DFT results

1. otherwise H-covered Si(110), band of the Ge-H stretch of GeH bonded to two Ge (one mode per cell) at the reacting site after the step GeH3* → GeH* + H2(g) (at two bonded surface atoms (Ge-GeH3 and Ge-H)), 1.3 nm² cell: r2SCAN+rVV10 (remark: the product may have lower forms) harmonic normal-mode frequency 1921 cm^-1, Morse-estimated fundamental ν$_{01}$ 1845 cm^-1, ω$_{harm}$ (D in place of H) 1368 cm^-1